| Crystal | Method | Remark | ΔE$_{f}$ [eV/atom] |
|---|---|---|---|
| non-crystalline LaSiTaO$_{x}$N$_{y}$ (La:Si:Ta = 50:43:7, O:N = 60:40) | DFT-r2SCAN | a learned potential made the glass | -2.542 |
| non-crystalline Ga$_{15}$Ge$_{25}$S$_{50}$Si$_{10}$ | r2SCAN+D3 | a learned potential made the glass | -0.395 |
| non-crystalline Al$_{0.5}$La$_{0.36}$Si$_{0.14}$O$_{1.57}$ | DFT-r2SCAN | a learned potential made the glass | -3.346 |
| non-crystalline Ge$_{21.5}$S$_{64.5}$Sb$_{14}$ | r2SCAN+D3 | a learned potential made the glass | -0.261 |
| non-crystalline As$_{25}$Ge$_{15}$S$_{40}$Si$_{20}$ | r2SCAN+D3 | a learned potential made the glass | -0.272 |
| non-crystalline As$_{27}$Ge$_{18}$S$_{45}$Si$_{10}$ | r2SCAN+D3 | a learned potential made the glass | -0.227 |
| non-crystalline S$_{0.8}$As$_{0.2}$ | r2SCAN+D3 | a learned potential made the glass | 0.0196 |
| non-crystalline Al$_{0.5}$Mg$_{0.36}$Si$_{0.14}$O$_{1.39}$ | DFT-r2SCAN | a learned potential made the glass | -3.014 |